Calculated properties

Eu2AuGe in Fm-3m, strained +1.5% in shear between [001] and [110] by PET-OMat-S (machine-learned potential) -> strain energy per atom 0.499 meV atom⁻¹, shear stress τ 0.407 GPa